When Al3LuO6 (space group Pnma) is calculated with r2SCAN, the enthalpy of formation is -3.42 eV atom⁻¹. We ran r2SCAN on Ni4FeSiTe2 (space group R3m) and found that its enthalpy of formation is -0.26 eV atom⁻¹. When Mo3Ni2Cl14 (space group P-1) is calculated with r2SCAN+U+rVV10, the enthalpy of formation is -1.11 eV atom⁻¹. When MgZn3Se4 (space group I-42m) is calculated with HSE06, the enthalpy of formation is -1.00 eV atom⁻¹. When Co6CrTi3Si2 (space group P3m1) is calculated with r2SCAN, the enthalpy of formation is -0.41 eV atom⁻¹. We ran r2SCAN on Sn3Pd4Co2Sc3 (space group I4/mmm) and found that its enthalpy of formation is -0.72 eV atom⁻¹. We ran r2SCAN on GaCoPt2 (space group I4/mmm) and found that its enthalpy of formation is -0.44 eV atom⁻¹. We ran r2SCAN on MnMoTi2 (space group Fm-3m) (no spin) and found that its enthalpy of formation is 0.05 eV atom⁻¹. When Pd3BaSi5 (space group Cm) is calculated with r2SCAN, the enthalpy of formation is -0.38 eV atom⁻¹. When Ba2Ir2S5 (space group P21/m) is calculated with r2SCAN, the enthalpy of formation is -1.18 eV atom⁻¹. We ran r2SCANh on TiCu2O3 (space group C2/m) and found that its enthalpy of formation is -1.89 eV atom⁻¹. We ran r2SCAN+rVV10 on CoGeNS2 (space group P-3) and found that its enthalpy of formation is -0.24 eV atom⁻¹. When MgLa2SiO6 (space group R-3) is calculated with r2SCANh, the enthalpy of formation is -3.47 eV atom⁻¹. When RuGd3O7 (space group Cmc21) is calculated with r2SCAN, the enthalpy of formation is -2.96 eV atom⁻¹. We ran r2SCAN+rVV10 on BiLaO2 (space group P21/m) and found that its enthalpy of formation is -2.48 eV atom⁻¹. We ran r2SCAN+rVV10 on ZnHg2O3 (space group Cc) and found that its enthalpy of formation is -0.79 eV atom⁻¹. We ran r2SCAN+U on NiZnCu2O5 (space group P-1) and found that its enthalpy of formation is -0.95 eV atom⁻¹. We ran r2SCAN on Cu3GeO5 (space group Pmma) and found that its enthalpy of formation is -1.04 eV atom⁻¹. We ran r2SCAN+rVV10 on Sm5Th3Sb8 (space group R-3m) and found that its enthalpy of formation is -1.33 eV atom⁻¹. When PdCuTe3 (space group C2/m) is calculated with r2SCAN+rVV10, the enthalpy of formation is -0.12 eV atom⁻¹. When ZnGeSiO5 (space group R3) is calculated with r2SCAN, the enthalpy of formation is -2.14 eV atom⁻¹. When Mn3CaO4 (space group Pmn21) is calculated with HSE06, the enthalpy of formation is -2.16 eV atom⁻¹. When WScGe2 (space group Immm) is calculated with r2SCAN, the enthalpy of formation is -0.39 eV atom⁻¹. When NiTl2GeO4 (space group P-1) is calculated with r2SCAN+U, the enthalpy of formation is -1.35 eV atom⁻¹. When Hf2TeO6 (space group C2/c) is calculated with r2SCAN+rVV10, the enthalpy of formation is -2.80 eV atom⁻¹. We ran r2SCAN+rVV10 on NbBiSb2Te6 (space group P3) and found that its enthalpy of formation is -0.24 eV atom⁻¹. When VBi2LiO6 (space group Cc) is calculated with r2SCAN+rVV10, the enthalpy of formation is -1.97 eV atom⁻¹. When InNbWN4 (space group Pmma) is calculated with r2SCAN, the enthalpy of formation is -0.38 eV atom⁻¹. When ordered Cd0.75Zn0.25Te (space group P-43m) is calculated with r2SCAN+rVV10, the enthalpy of formation is -0.51 eV atom⁻¹. When Mo3MgO6 (space group C2) is calculated with r2SCAN+U, the enthalpy of formation is -2.15 eV atom⁻¹. We ran r2SCAN on AlScCa3Sb4 (space group Pnnm) and found that its enthalpy of formation is -0.98 eV atom⁻¹. We ran r2SCAN on Y2Sc3Ni3 (space group P4/mmm) and found that its enthalpy of formation is -0.30 eV atom⁻¹.